Calculated properties

lone Re ad-atom on Cu(100) by transition-state theory on PBEsol with r2SCAN+rVV10's prefactor (remark: the same calculation in r2SCAN+rVV10 missed its lab check on barriers; functionals disagree on its spin; the prefactor is assumed, and may be tenfold off) => rate per path of exchange with a surface atom (25 °C) 2700 s⁻¹, rate per path of exchange with a surface atom (100 °C) 170000 s⁻¹, rate per path of exchange with a surface atom (250 °C) 1.9e+07 s⁻¹, rate per path of exchange with a surface atom (400 °C) 2.6e+08 s⁻¹
a single Sn adatom on Mo(211) by transition-state theory on r2SCAN+rVV10 (remark: this method missed its lab check on barriers; the slab's magnetism may be an artefact; the prefactor is assumed, and may be tenfold off) => rate per path of exchange with a surface atom (25 °C) 6.5e-18 s⁻¹, rate per path of exchange with a surface atom (100 °C) 5.4e-12 s⁻¹, rate per path of exchange with a surface atom (250 °C) 3e-05 s⁻¹, rate per path of exchange with a surface atom (400 °C) 0.17 s⁻¹